Computed values

With r2SCAN+D3(BJ), we obtain for tantalum on the molybdenum site (site 3 of 3) in monoclinic ordered W$_{0.25}$Mo$_{0.75}$S$_{1.5}$Se$_{0.5}$ in Cm, #8 (sublattice concentration 1/6) a substitution energy of -0.5 eV. With PBEsol, we obtain for nitrogen on the oxygen site (site 5 of 6) in monoclinic ordered Sn$_{0.5}$Si$_{0.5}$O$_{2}$ in P2, #3 (8.33% N doping) (remark: doubtful) a change in volume per atom of -0.468 %. With PET-OMat-S (machine-learned potential), we obtain for orthorhombic AuIrNi$_{2}$(110) surface in Pmmm, #47 (6.5 Å thick film) a surface energy of 1.6 J/m2. With SevenNet-0 (machine-learned potential), we obtain for trigonal Cd$_{2}$MgTe$_{3}$(11$\bar{2}$0) surface in P3m1, #156 (7.0 Å thick film) a surface energy of 0.2 J/m2. With r2SCAN, we obtain for the neutral aluminum vacancy (site 1 of 2) in trigonal AlGa$_{2}$N$_{3}$ in P3m1, #156 (calculated in a cell of 36 atoms) a net spin moment of the cell of 3 μB and a largest spin moment on one atom of 0.506 μB. With PBEsol, we obtain for ThCr2Si2-type As$_{2}$BaRh$_{2}$(101) surface (3.8 Å thick film) a surface energy of 1.1 J/m2. With PBE, we obtain for a (001) slab of Fe (approximately 8 Å thick, with Ni on the outermost Fe sites) a spin polarisation near the Fermi level of -40.35 % and a largest spin moment on one atom of 2.454 μB. Calculations on trigonal Cd$_{3}$MgS$_{4}$Se$_{2}$Zn$_{2}$ in P3m1, #156 with PBE yield an energy of formation of -0.8 eV/atom.